DFT results

Compound  Case  Functional  Remark  log10 of the relative uptake rate on Mo(110) versus SnO$_2$ at 250 °C  log10 of the relative uptake rate on Mo(110) versus SnO$_2$ at 400 °C  log10 of the relative uptake rate on Mo(110) versus SnO$_2$ at 550 °C
bare Mo(110) versus hydroxylated rutile SnO2(110), with 4.7 terminal OH and 4.7 bridging OH per nm²  initial uptake of MoF6 with no inhibitor, precursor partial pressure 10 Pa  transition-state theory on optB88-vdW//r2SCAN+rVV10 (no better than guessing on published processes)  r2SCAN+rVV10 missed its lab check on sticking probabilities; first steps on ideal surfaces, not a film's selectivity; this approach missed its lab check on selectivity; uptake on Mo(110) may be too high  2.4  2.9  3.2